At the HSE06 hybrid DFT level, cubic V₂SiO₄ (Fd3̄m) (temperature: 600) shows a relative weight of the four-phonon channel in the scattering of phonons that carry heat, from HSE06-based Boltzmann transport at 600 K of 15.2 % and a phonon mean free path at 50% cumulative lattice thermal conductivity at 600 K (BTE, HSE06) of 35.0 nm.